First-principles data

Compound  Space group  Method  Reflectance (450 nm) [%]  Reflectance (550 nm) [%]  Reflectance (633 nm) [%]  Reflectance (650 nm) [%]
tetragonal Au4SrAs2  P4_2/mnm  DFT-r2SCAN  48  48  50  51
tetragonal AlGaBa  P4/nmm  DFT-r2SCAN  53  57  56  56
cubic Rh4SrAs12  Im-3  DFT-r2SCAN  52  49  46  45
tetragonal TaSe4  P4/mcc  DFT-r2SCAN  38  35  36  36
Fr2Hg3Po2  C2/m  r²SCAN+rVV10  31  32  34  34
Co8NiS8 pentlandite  -  DFT-r2SCAN  61  63  56  55
Pd6PtAg5  Immm  DFT-r2SCAN  54  60  63  64
tetragonal AgPdSrGe2  I-4m2  DFT-r2SCAN  38  45  51  51
hexagonal Hf3SrAs4  P6_3/mmc  DFT-r2SCAN  38  39  35  34
hexagonal ScAl3 (scandium trialuminide)  P6_3/mmc  DFT-r2SCAN  60  59  61  61
monoclinic In3Ir2La2  C2/m  DFT-r2SCAN  49  49  49  50
orthorhombic BiSr2Sb2  Immm  r²SCAN+rVV10  50  49  48  47
BaIr2Cu  R3m  DFT-r2SCAN  44  44  45  45
FeNi9Al2  P4/mmm  DFT-r2SCAN  64  69  68  68
tetragonal GaRhNiLaAs  P4/nmm  DFT-r2SCAN  44  50  51  52
ZrNb3Ga2C2  P3m1  DFT-r2SCAN  51  48  47  48
orthorhombic NiY2Te  Cmcm  DFT-r2SCAN  33  38  38  38
orthorhombic RhZr4C2  Cmcm  DFT-r2SCAN  41  45  50  50
Ca2CuZn3Ge4  P-4m2  DFT-r2SCAN  51  45  51  52
tetragonal MgTb2Ge2  P4/mbm  DFT-r2SCAN  47  48  46  46
orthorhombic In4PtBa  Pmma  DFT-r2SCAN  62  63  62  62
tetragonal Au4Pd3Y  I4/mmm  DFT-r2SCAN  52  53  52  52
tetragonal Au4CuSi  P4/mmm  DFT-r2SCAN  61  72  81  82
tetragonal GaNiTa4  I422  DFT-r2SCAN  50  50  53  54
Sc3Cu2Ag3  P-62m  DFT-r2SCAN  47  55  58  57
tetragonal Ti2BaAs2  I4/mmm  DFT-r2SCAN  34  33  29  29
La2Pt4InSb3  P-4m2  DFT-r2SCAN  43  49  49  49
monoclinic Al2Ag4Ca3  C2/m  DFT-r2SCAN  71  71  67  67
orthorhombic GaPtLaSi  Cmcm  DFT-r2SCAN  42  47  52  52
monoclinic Sc4SiPSe2  P2/m  DFT-r2SCAN  34  38  41  41
tetragonal Rh6RuMg  P4/mmm  DFT-r2SCAN  74  77  79  79
hexagonal PtHf6As2  P-62m  DFT-r2SCAN  51  54  58  59